{"compound": "NaCsSe", "space_group": "P-6m2", "method": "DFT (PBEsol)", "reciprocal of the direction-averaged inverse hole effective mass [m_0]": 0.643, "modulus of rigidity (Hill average) [GPa]": 9.14, "E_VRH [GPa]": 23.47, "single-crystal elastic constant C11 [GPa]": 39.23, "single-crystal elastic constant C12 [GPa]": 20.20}
{"compound": "B2NP", "space_group": "I-42d", "method": "LAK", "reciprocal of the direction-averaged inverse hole effective mass [m_0]": 0.914}
{"compound": "TlAgSiSe4", "space_group": "I-4", "method": "r2SCAN+SOC", "reciprocal of the direction-averaged inverse hole effective mass [m_0]": 0.358}
{"compound": "YLiSe2", "space_group": "R3m", "method": "DFT (PBEsol)", "reciprocal of the direction-averaged inverse hole effective mass [m_0]": 0.437}
{"compound": "NbAlMgSrO6", "space_group": "F-43m", "method": "DFT (PBEsol)", "remark": "doubtful", "reciprocal of the direction-averaged inverse hole effective mass [m_0]": 1.254}
{"compound": "AuBa2As", "space_group": "R-3m", "method": "SCAN+rVV10", "remark": "doubtful", "reciprocal of the direction-averaged inverse hole effective mass [m_0]": 0.876}
{"compound": "ThLi2GeSeS3", "space_group": "Pm", "method": "DFT (PBEsol)", "reciprocal of the direction-averaged inverse hole effective mass [m_0]": 0.356, "Γ-point frequency of the computational cell's topmost phonon branch [cm-1]": 302.0}
{"compound": "SnGe2SiO8", "space_group": "P-4", "method": "HSE06 hybrid DFT", "remark": "doubtful", "reciprocal of the direction-averaged inverse hole effective mass [m_0]": 2.771}
{"compound": "AlPSe4", "space_group": "I-4", "method": "TASK", "remark": "doubtful", "reciprocal of the direction-averaged inverse hole effective mass [m_0]": 0.914}
{"compound": "Al2AgLiTe4", "space_group": "I-4", "method": "MGGAC", "reciprocal of the direction-averaged inverse hole effective mass [m_0]": 0.628}
{"compound": "KBC", "space_group": "P6_3/mmc", "method": "r2SCAN+D3(BJ)", "reciprocal of the direction-averaged inverse hole effective mass [m_0]": 0.534}
{"compound": "Nb2BaO6", "space_group": "C2/m", "method": "r2SCAN+D3(BJ)", "remark": "doubtful", "reciprocal of the direction-averaged inverse hole effective mass [m_0]": 1.412}
{"compound": "CaSrNBr", "space_group": "P-3m1", "method": "DFT (PBEsol)", "remark": "doubtful", "reciprocal of the direction-averaged inverse hole effective mass [m_0]": 3.926}
{"compound": "SnMgSeO6", "space_group": "P312", "method": "DFT-LDA", "remark": "doubtful", "reciprocal of the direction-averaged inverse hole effective mass [m_0]": 3.587}
{"compound": "La2CCl2", "space_group": "P-3m1", "method": "DFT-LDA", "reciprocal of the direction-averaged inverse hole effective mass [m_0]": 1.903}
{"compound": "Zn2C3", "space_group": "C2/m", "method": "r2SCAN+SOC", "reciprocal of the direction-averaged inverse hole effective mass [m_0]": 0.509}
{"compound": "PdHgF6", "space_group": "R-3", "method": "DFT (PBEsol)", "remark": "doubtful", "reciprocal of the direction-averaged inverse hole effective mass [m_0]": 3.102}
{"compound": "MgK2Br2I2", "space_group": "I4/mmm", "method": "r2SCAN meta-GGA", "remark": "doubtful", "reciprocal of the direction-averaged inverse hole effective mass [m_0]": 1.405}
{"compound": "Li2KSb", "space_group": "Amm2", "method": "LMBJ", "remark": "doubtful", "reciprocal of the direction-averaged inverse hole effective mass [m_0]": 0.523}
{"compound": "Na2FrAsTe4", "space_group": "I-42m", "method": "r2SCAN+D3(BJ)", "reciprocal of the direction-averaged inverse hole effective mass [m_0]": 1.109}
{"compound": "NaAgLiRhH6", "space_group": "F-43m", "method": "vdW-DF3-opt1", "reciprocal of the direction-averaged inverse hole effective mass [m_0]": 0.869, "modulus of rigidity (Hill average) [GPa]": 32.60, "E_VRH [GPa]": 82.75, "Γ-point frequency of the computational cell's topmost phonon branch [cm-1]": 2034, "Hill-averaged Poisson ratio": 0.269, "polycrystalline longitudinal elastic wave velocity v_l [km s⁻¹]": 4.694}
{"compound": "RhSrO6I", "space_group": "P312", "method": "r2SCAN+rVV10", "reciprocal of the direction-averaged inverse hole effective mass [m_0]": 3.424}
{"compound": "InSbS", "space_group": "P2_1/m", "method": "vdW-DF2", "reciprocal of the direction-averaged inverse hole effective mass [m_0]": 0.608}
{"compound": "TeSO4", "space_group": "Ima2", "method": "r2SCAN+D4", "reciprocal of the direction-averaged inverse hole effective mass [m_0]": 3.759}
{"compound": "Hf2ZrSSe5", "space_group": "P3m1", "method": "OFR2", "reciprocal of the direction-averaged inverse hole effective mass [m_0]": 0.284}
{"compound": "NiSnO3", "space_group": "R3c", "method": "HLE16", "remark": "not the ground state; doubtful", "reciprocal of the direction-averaged inverse hole effective mass [m_0]": 6.463}
{"compound": "AuLiAs2", "space_group": "C2/m", "method": "r2SCAN meta-GGA", "reciprocal of the direction-averaged inverse hole effective mass [m_0]": 0.298}
{"compound": "PBiO5", "space_group": "C2/c", "method": "DFT (PBEsol)", "reciprocal of the direction-averaged inverse hole effective mass [m_0]": 2.337, "modulus of rigidity (Hill average) [GPa]": 31.24, "E_VRH [GPa]": 79.84, "Hill-averaged Poisson ratio": 0.278, "polycrystalline longitudinal elastic wave velocity v_l [km s⁻¹]": 4.305}
{"compound": "MgGeS2", "space_group": "P6_3mc", "method": "r2SCAN+rVV10+SOC", "reciprocal of the direction-averaged inverse hole effective mass [m_0]": 0.866}
{"compound": "Mg5S2Se2Te", "space_group": "R3m", "method": "r2SCAN meta-GGA", "reciprocal of the direction-averaged inverse hole effective mass [m_0]": 0.510}
{"compound": "ScBrI2", "space_group": "C2/m", "method": "r2SCAN+D3(BJ)+SOC", "reciprocal of the direction-averaged inverse hole effective mass [m_0]": 0.579}
{"compound": "NaKCs4At6", "space_group": "C2/m", "method": "DFT-LDA", "reciprocal of the direction-averaged inverse hole effective mass [m_0]": 0.853, "mixing enthalpy with respect to P-3m1 Cs2KAt3 and P-3m1 Cs2NaAt3 [meV atom⁻¹]": 1.592}